atomic Cl adsorbed on Co/Si-terminated CoSi(100) precovered with 3.2 Me-amd per nm², 1.56 nm² cell, Me-amd: N,N'-dimethylacetamidinate / rev-vdW-DF2 (remark: this method missed its lab check on clean surfaces; the layer rearranges into a lower form than its reference) / adsorption energy ΔE_ads (exothermic negative) -3.63 eV